When Ru2Co3Ni5 in P-6m2 is calculated with DFT-PBE, the net moment is 0.7 μB/atom.